Crystal; Symmetry; Case; Theory; Result
HfTe3; -; free-standing 2D crystal; MACE-MPA-0 (machine-learned potential); min. optical phonon freq. at Γ (imag. as negative) 27.33 1/cm
MgB2SnO6; #148; -; PBE; "min. optical phonon freq. at Γ (imag. as negative) 207.8 1/cm; ⟨ε_∞⟩ 3.382; mean long-wavelength refractive index 1.839; optical birefringence (extraordinary minus ordinary) -0.157"
Mg2Sb; Fm-3m; -; SevenNet-0 (machine-learned potential); min. optical phonon freq. at Γ (imag. as negative) 144.6 1/cm
PbSiGe2; Pmm2; -; LDA; min. optical phonon freq. at Γ (imag. as negative) 58.85 1/cm
PbGe11; #156; -; PBEsol; min. optical phonon freq. at Γ (imag. as negative) 24.80 1/cm
ordered Cd0.5Zn0.5S; #156; +4.5% equibiaxial strain in (0001), other strain components zero; PBE; min. optical phonon freq. at Γ (imag. as negative) 42.00 1/cm
SrLa; #166; -; AM05; min. optical phonon freq. at Γ (imag. as negative) 48.99 1/cm
ZrSi2GeO8; P-1; -; rigid-ion Morse (force field); min. optical phonon freq. at Γ (imag. as negative) -156.9 1/cm